First-principles data

SnGeSi14 (P-4m2) by vdW-DF (remark: doubtful: it includes the strain energy of another functional's geometry) → energy of formation 0.08 eV/atom
Nb3CN2 (#155) by MACE-MPA-0 (machine-learned potential) → lowest optical phonon at the zone centre (negative if imaginary) 206.8 cm⁻¹
Ag6AsPO8 (#195), P = 16 GPa by DFT (PBEsol) → calculated band gap 0.00 eV
SnGeO4, 2D slab, -0.8% uniaxial strain along the shortest lattice vector by DFT (PBEsol) → ionization energy 8.51 eV
Sr2MgGe2O7 (#113), uniaxial [001] strain of +1% by DFT (PBEsol) (remark: doubtful) → hole mass (harmonic mean over directions) 5.589 m_e
YLuO3 (#161), uniaxial [11-20] strain of +0.75% by DFT (PBE) (remark: doubtful: it includes the strain energy of another functional's geometry) → energy relative to the unstrained cell -0.305 meV/atom
boron antimonide, 2D slab, in-plane strain: -1%, biaxial by DFT (r2SCAN) → energy relative to the unstrained cell 5.721 meV/atom, mean in-plane stress, positive in tension -1.444 N/m
SiSn (#225) by DFT (LDA) → energy of formation 0.27 eV/atom
InSbTe3 (Immm) by DFT (PBE) → energy of formation -0.13 eV/atom
Ti2TaWCo8 (#160), (0001) plane strained biaxially by +2%, remaining dimensions unchanged by SevenNet-0 (machine-learned potential) → energy relative to the unstrained cell 13.72 meV/atom, mean in-plane stress, positive in tension 8.491 GPa
TaSnS3Se, sheet, -1% biaxial strain in its plane by DFT (r2SCAN) → mean distance to the nearest neighbour 2.489 Å, height between the outermost atoms 2.993 Å, shortest distance from Ta to its first shell of neighbours 2.377 Å, longest distance from Ta to its first shell of neighbours 2.649 Å
ZrNb2MoN4 (#156) by PET-OMat-S (machine-learned potential) → elastic constant C44 176.2 GPa, Poisson's ratio (Hill average) 0.271, longitudinal speed of sound in a polycrystal 7.768 km/s, transverse speed of sound in a polycrystal 4.351 km/s, elastic Debye temperature 644.9 K